Computed values

gaseous ZrF4(thf), name: tetrafluoro(tetrahydrofuran)zirconium; G0W0@ωB97X-D3(BJ)//ωB97X-D3(BJ) (remark: not checked against measurements); binding energy of occupied level 19 (counted from the highest, with levels of like energy grouped) 33.8 eV; binding energy of occupied level 20 (counted from the highest, with levels of like energy grouped) 34.6 eV; binding energy of occupied level 21 (counted from the highest, with levels of like energy grouped) 35.6 eV; binding energy of occupied level 22 (counted from the highest, with levels of like energy grouped) 39.7 eV
gaseous GeF4(py), name: tetrafluoro(pyridine)germanium; G0W0@ωB97X-D3(BJ)//ωB97X-D3(BJ); binding energy of occupied level 19 (counted from the highest, with levels of like energy grouped) 19.8 eV
gaseous Rh(C5Me5)(cod), name: (1,5-cyclooctadiene)(pentamethylcyclopentadienyl)rhodium; G0W0@ωB97X-D3(BJ)//ωB97X-D3(BJ) (remark: not checked against measurements); binding energy of occupied level 19 (counted from the highest, with levels of like energy grouped) 14.6 eV; binding energy of occupied level 20 (counted from the highest, with levels of like energy grouped) 15.0 eV; binding energy of occupied level 21 (counted from the highest, with levels of like energy grouped) 15.3 eV; binding energy of occupied level 22 (counted from the highest, with levels of like energy grouped) 16.1 eV; binding energy of occupied level 23 (counted from the highest, with levels of like energy grouped) 16.6 eV; binding energy of occupied level 24 (counted from the highest, with levels of like energy grouped) 16.8 eV
gaseous CuClBr, name: bromochlorocopper; G0W0@ωB97X-D3(BJ)//ωB97X-D3(BJ) (remark: not checked against measurements); binding energy of occupied level 19 (counted from the highest, with levels of like energy grouped) 24.3 eV; binding energy of occupied level 20 (counted from the highest, with levels of like energy grouped) 24.7 eV
gaseous Mo(acac)3, name: tris(acetylacetonato)molybdenum; G0W0@ωB97X-D3(BJ)//ωB97X-D3(BJ) (remark: not checked against measurements); binding energy of occupied level 19 (counted from the highest, with levels of like energy grouped) 15.0 eV; binding energy of occupied level 20 (counted from the highest, with levels of like energy grouped) 15.9 eV; binding energy of occupied level 21 (counted from the highest, with levels of like energy grouped) 16.1 eV; binding energy of occupied level 22 (counted from the highest, with levels of like energy grouped) 16.3 eV; binding energy of occupied level 23 (counted from the highest, with levels of like energy grouped) 17.1 eV; binding energy of occupied level 24 (counted from the highest, with levels of like energy grouped) 17.7 eV
gaseous MnBr(CO)2, name: bromodicarbonylmanganese; G0W0@ωB97X-D3(BJ)//ωB97X-D3(BJ) (remark: not checked against measurements); binding energy of occupied level 19 (counted from the highest, with levels of like energy grouped) 35.9 eV
gaseous Rh(acac)(C2H4), name: (acetylacetonato)(ethylene)rhodium; G0W0@ωB97X-D3(BJ)//ωB97X-D3(BJ) (remark: not checked against measurements); binding energy of occupied level 19 (counted from the highest, with levels of like energy grouped) 16.2 eV; binding energy of occupied level 20 (counted from the highest, with levels of like energy grouped) 16.6 eV; binding energy of occupied level 21 (counted from the highest, with levels of like energy grouped) 17.6 eV; binding energy of occupied level 22 (counted from the highest, with levels of like energy grouped) 19.1 eV; binding energy of occupied level 23 (counted from the highest, with levels of like energy grouped) 19.3 eV; binding energy of occupied level 24 (counted from the highest, with levels of like energy grouped) 22.6 eV
gaseous CoH(iPr-amd), name: (N,N'-diisopropylacetamidinato)hydridocobalt; G0W0@ωB97X-D3(BJ)//ωB97X-D3(BJ) (remark: not checked against measurements); binding energy of occupied level 19 (counted from the highest, with levels of like energy grouped) 12.7 eV; binding energy of occupied level 20 (counted from the highest, with levels of like energy grouped) 12.8 eV; binding energy of occupied level 21 (counted from the highest, with levels of like energy grouped) 12.8 eV; binding energy of occupied level 22 (counted from the highest, with levels of like energy grouped) 13.2 eV; binding energy of occupied level 23 (counted from the highest, with levels of like energy grouped) 13.4 eV; binding energy of occupied level 24 (counted from the highest, with levels of like energy grouped) 13.7 eV
gaseous HfCp(NMe2)2, name: (cyclopentadienyl)bis(dimethylamido)hafnium; G0W0@ωB97X-D3(BJ)//ωB97X-D3(BJ) (remark: not checked against measurements); binding energy of occupied level 19 (counted from the highest, with levels of like energy grouped) 26.7 eV; binding energy of occupied level 20 (counted from the highest, with levels of like energy grouped) 26.9 eV; binding energy of occupied level 21 (counted from the highest, with levels of like energy grouped) 38.9 eV; binding energy of occupied level 22 (counted from the highest, with levels of like energy grouped) 39.2 eV
gaseous Cu(nacnac)(CNMe), name: (N,N'-dimethyl-2,4-pentanediiminato)(methyl isocyanide)copper; G0W0@ωB97X-D3(BJ)//ωB97X-D3(BJ) (remark: not checked against measurements); binding energy of occupied level 19 (counted from the highest, with levels of like energy grouped) 14.2 eV; binding energy of occupied level 20 (counted from the highest, with levels of like energy grouped) 14.7 eV; binding energy of occupied level 21 (counted from the highest, with levels of like energy grouped) 15.2 eV; binding energy of occupied level 22 (counted from the highest, with levels of like energy grouped) 15.5 eV; binding energy of occupied level 23 (counted from the highest, with levels of like energy grouped) 16.3 eV; binding energy of occupied level 24 (counted from the highest, with levels of like energy grouped) 16.7 eV
gaseous Co(MeCp), name: (methylcyclopentadienyl)cobalt; G0W0@ωB97X-D3(BJ)//ωB97X-D3(BJ) (remark: not checked against measurements); binding energy of occupied level 19 (counted from the highest, with levels of like energy grouped) 20.9 eV; binding energy of occupied level 20 (counted from the highest, with levels of like energy grouped) 21.8 eV; binding energy of occupied level 21 (counted from the highest, with levels of like energy grouped) 23.4 eV; binding energy of occupied level 22 (counted from the highest, with levels of like energy grouped) 26.4 eV
gaseous WClBr4, name: tetrabromochlorotungsten; G0W0@ωB97X-D3(BJ)//ωB97X-D3(BJ) (remark: not checked against measurements); binding energy of occupied level 19 (counted from the highest, with levels of like energy grouped) 26.0 eV